compound, system, functional, remark, log10 of the forward rate constant from the adsorbed state (s⁻¹) at 250 °C
clean Pt(111) surface, "reaction EtOH → OEt* + H* (by O-H scission; EtOH = ethanol), A = 1.07 nm², P = 10 Pa", transition-state theory on optB88-vdW//r2SCAN+rVV10, r2SCAN+rVV10 missed its lab check on sticking probabilities; its electronic state is in doubt; with estimated vibrations, 5.7